Computed values

With r2SCAN+rVV10, we obtain for the etch step (*Ge)2(*GeH)Ge(OH) + HCl(g) → (*Ge)(*GeH)GeCl(OH) + *GeH (HCl breaking the Ge-Ge back bond) on (OH + H)/Ge(100)-(2×1) (one pair on each dimer, every OH on the same side of the row) (Ge with initial-state bonds to O at 1.80 Å and to Ge at 2.44, 2.45 and 2.52 Å, 2.45 Å bond cleaving, in a 1.28 nm² cell) (remark: its k-points omit Γ, so the gap may be too wide) a calculated pre-reaction bandgap of the thin slab with surface states of 1.40 eV and a calculated Eg of the thin slab with adsorbed products, surface states included of 1.40 eV.
With HSE06-D3(BJ)//r2SCAN+rVV10, we obtain for the reaction N-H* + SiH2(NEt2)2 → N-SiH2(NEt2)* + HNEt2 (first ligand exchange) on α-cristobalite SiO2(101) with 4.9 NH2 per nm² (1.63 nm² cell) (remark: the surface is metastable, as it has a lower form) a calculated pre-reaction bandgap of the thin slab with surface states included of 6.01 eV, an E_HOMO − E_vac of the slab before the reaction step of -6.71 eV, a lowest unoccupied eigenvalue of the slab prior to the step (E_vac = 0) of -0.71 eV, a calculated HOMO–LUMO gap of the thin slab after reaction (including surface states, any gaseous by-product removed) of 4.88 eV, an ε_HOMO of the product slab relative to the vacuum level after removal of any volatile product of -5.62 eV and an energy of the slab's lowest unoccupied state relative to the vacuum level after reaction and removal of any gas-phase product of -0.74 eV.